Calculated properties

| formula | system | functional | remark | result |
|---|---|---|---|---|
| the gas-phase reaction Zn(C2H5)2 → ZnH(C2H5) + C2H4 | - | RPBE//PBE0-D3(BJ) | the same calculation in ωB97M-V missed its lab check | ΔH_298K of reaction 84.4 kJ/mol |
| vapor-phase abstraction reaction of SiCl(CH$_{3}$)$_{3}$ with oxygen atoms producing SiCl(CH$_{2}$)(CH$_{3}$)$_{2}$ and OH | - | CCSD(T)//ωB97X-D3(BJ) | - | 298 K reaction enthalpy -0.4 kJ/mol |
| the gas-phase silylation W((CH3)3CN)2(N(CH3)2)2 + Si2H6 → W((CH3)3CN)2(N(CH3)2)(SiH3) + SiH3N(CH3)2 | - | PBE0-D3(BJ)//ωB97X-D3(BJ) | not checked against measurements | 298 K reaction enthalpy -0.6 kJ/mol |
| the gas-phase oxidative addition Rh(C2H4)(acac) + CH3OH → RhH(C2H4)(CH3O)(acac) | acac: acetylacetonate | r2SCAN-D4//ωB97X-D3(BJ) | the same calculation in ωB97M-V missed its lab check on transition metals' reaction enthalpies | 298 K reaction enthalpy -70.2 kJ/mol |